Calculated properties

| Formula | Space group | System | Functional | Remark | Result | lab value |
|---|---|---|---|---|---|---|
| Ga4PAsBiSb | Pm | - | r2SCAN meta-GGA | - | calculated band-gap energy 0.00 eV | - |
| SbGaO2Se | P4mm | -0.75% biaxial strain in the (001) plane | r2SCAN meta-GGA | - | strong-absorption onset (α = 10 μm⁻¹) 2.424 eV; reflectance at 589 nm 30.36 %; real refractive index (589 nm) 3.453; extinction coefficient k at 589 nm 0.050; real refractive index (193 nm) 1.824; extinction coefficient k at 193 nm 1.857 | - |
| antifluorite Li2Te | Fm-3m | - | DFT (PBEsol) | - | mass density 3.510 g/cc; mean nearest-neighbor separation 2.791 angstrom; lattice parameter a 6.445 angstrom; avg. NN distance at the Te site (8 neighbors) 2.791 angstrom | density 3.39 g/cm³ (fluorite, X-ray), a = 6.517 Å (antifluorite) |
| TiIrCoRu | F-43m | - | DFT (PBEsol) | - | lowest zone-centre optic mode frequency (negative when imaginary) 55.97 1/cm | - |
| ZrNbRu2Co2 | Imm2 | - | r2SCAN meta-GGA | - | calculated band-gap energy 0.00 eV | - |
| Cs4Pb2Cl4IBr3 | Amm2 | - | AM05+SOC | - | effective mass of electrons 0.31 m₀ | - |
| GeHfO3 | R3m | - | DFT (PBEsol) | - | bulk elastic modulus 130 GPa | - |
| CrCu2 | I4/mmm | - | rev-vdW-DF2 | doubtful: it includes the strain energy of another functional's geometry | E_f 0.36 eV/atom | - |
| MgZn2Cl6 | C2/m | on the lattice of MgMn2Cl6 | rVV10 | - | GH 10.65 GPa; VRH Young's modulus 27.52 GPa; Hill-averaged Poisson ratio 0.291 | - |
| TiS | P-6m2 | - | HSE12 | - | average DOS within approximately ±0.2 eV of the Fermi level 0.083 states/eV per atom | - |
| NbMnCoPt | Pmmm | - | PBEsol+SOC | - | average DOS within approximately ±0.2 eV of the Fermi level 0.839 states/eV per atom; highest spin magnetic moment among all atomic sites 1.911 μ_B; maximum magnitude of the site-projected orbital moment 0.059 μ_B | - |
| SrAuO2 | C2/m | -0.5% uniaxial strain along [010] | r2SCAN0 | - | calculated band-gap energy 3.94 eV | - |